Simulation summary

PET-OMat-S (machine-learned potential) run on MnFeCo3Ni3 in P4mm finished: formation energy = 0.0 eV per atom
PBEsol run on monoclinic CoZnS2 in No. 8 finished: formation energy = -0.5 eV per atom